Simulation summary

compound	space group	system	theory	remark	lowest optical phonon at the zone centre (negative if imaginary) [cm⁻¹]
HfZr3Co4Pt4In4	P-43m	-	PBEsol	-	56.66
Ag9Au	P4/m	-	SevenNet-0 (machine-learned potential)	-	62.47
CdPbTe<sub>2</sub>	No. 156	-	PET-MAD-S 1.6 (machine-learned potential)	-	15.27
ZnCd<sub>3</sub>S<sub>3</sub>Te	No. 156	-	Stillinger-Weber (force field)	-	47.68
Mn<sub>3</sub>Se<sub>4</sub>	No. 176	-	PET-OMat-S (machine-learned potential)	-	53.83
CoRuNb	No. 194	-	SevenNet-l3i5 (machine-learned potential)	-	41.71
In<sub>2</sub>NiAg<sub>3</sub>Au<sub>2</sub>	No. 38	-	PBEsol	-	45.49
hcp cadmium	No. 194	at p = 4.5 GPa	r2SCAN	-	50.30
Be2CdHgSe4	I-42m	-	PET-OMAD-S (machine-learned potential)	-	53.52
In<sub>4</sub>Pd<sub>2</sub>CaSrSi<sub>2</sub>	No. 5	-	PET-OMAD-S (machine-learned potential)	-	35.56
Hg<sub>2</sub>U	No. 191	(0001) biaxial strain, ε = +2.4%	PBEsol	-	49.27
NiPtFe<sub>3</sub>Cr	No. 6	-	MACE-MPA-0 (machine-learned potential)	-	60.57
AlInAu<sub>6</sub>	No. 123	using the Pt<sub>6</sub>InAl cell parameters	r2SCAN	-	64.47
TaCo4Al3	P4/mmm	-	MACE-MPA-0 (machine-learned potential)	-	78.20
Fe<sub>4</sub>ULiAs<sub>4</sub>	No. 65	-	PET-OMat-S (machine-learned potential)	-	61.11
Na<sub>2</sub>ScPSe<sub>2</sub>S<sub>2</sub>	No. 10	-	PET-MAD-S 1.6 (machine-learned potential)	-	-249.1
BiInAuNi<sub>3</sub>	No. 187	-	PBEsol	-	-51.18
TlLiKP	No. 160	-	PBEsol	-	75.83
CO<sub>2</sub> (carbon dioxide)	No. 136	at p = 0.5 GPa	rVV10	-	109.8
SnAl<sub>2</sub>BaO<sub>6</sub>	No. 123	-	SevenNet-0 (machine-learned potential)	-	-80.43
cubic magnesium stannide	-	-	PBEsol	-	190.8
Sn<sub>8</sub>Au<sub>2</sub>Ag<sub>3</sub>Co	No. 6	-	PET-OMat-S (machine-learned potential)	-	23.04
Fe<sub>2</sub>USi<sub>2</sub>	No. 139	-	SevenNet-l3i5 (machine-learned potential)	-	91.75
Pd<sub>7</sub>V	No. 139	-	SevenNet-l3i5 (machine-learned potential)	-	96.05
CoCu4Ag4	I4/mmm	-	PET-OMat-S (machine-learned potential)	not the ground state	77.54
AlIn<sub>6</sub>Sb<sub>7</sub>	No. 146	-	vdW-DF3-opt1	-	42.47
Ba<sub>3</sub>GeTe<sub>4</sub>	No. 123	-	MACE-MPA-0 (machine-learned potential)	-	-138.1
NiHgC6N6	Fm-3m	-	MACE-MPA-0 (machine-learned potential)	-	-98.92
CuYTe<sub>2</sub>	No. 164	-	PET-OMat-S+D3(BJ) (machine-learned potential)	-	64.84
C<sub>48</sub>H<sub>20</sub>Cl<sub>4</sub>	No. 2	-	rVV10	-	25.39
Pd<sub>8</sub>W	No. 139	-	GFN1-xTB (tight binding)	-	73.76
Ni<sub>2</sub>ZrSc<sub>3</sub>	No. 123	-	PBEsol	-	86.08